Computed values

Task: estimate the LDA on r2SCAN+rVV10 geometries result for a free-standing (011) film of 12 cation layers cut from polar orthorhombic (Pca21) HfO2 (polar axis c, with 1 × (OH⁻ added on the positive face and H⁺ added on the negative face) per 37 Å² cell) (remark: not checked against measurements; sensitive to the arrangement of H).
Answer: vacuum level offset ΔE_vac (positive polar face minus negative polar face) 1.24 eV